DFT results

crystal, space group, case, functional, longest F bond length in the first coordination shell [Å], dilatation ΔV/V [%]
orthorhombic fluorine, #69, at 4 GPa, HSE06+D3, 1.386, -24.53